First-principles data

Crystal & Space group & System & Method & Remark & Shear stress [GPa] \\
\hline
trititanium aluminide (Ti3Al) & No. 194 & +1.8% [1-100]/[0001] shear strain & HSE06 hybrid DFT & doubtful: the k-mesh, or the interpolation on it, may be too coarse & 1.323 \\
C2H4S2 & No. 33 & +1.5% [010]/[100] shear strain & HSE06+D3 & - & 0.023 \\
Ru7Al & Fm-3m & +2.25% shear strain between [110] and [001] & r2SCAN meta-GGA & - & 4.071 \\
LiNb13O33 & No. 12 & +0.75% [100]/[010] shear strain & r2SCAN meta-GGA & - & 0.131 \\